trigonal K₃Al₂H₉ (P3̄m1) by DFT-r2SCAN → E_f -0.27 eV per atom
hexagonal CsScSe₂ (P6₃/mmc) by r2SCAN+rVV10 → E_f -1.87 eV per atom
orthorhombic RbNpO₄ (Amm2) by DFT-PBE → E_f -2.44 eV per atom
monoclinic BaCd(CO₃)₂ (P2₁/m) by DFT-r2SCAN → E_f -1.95 eV per atom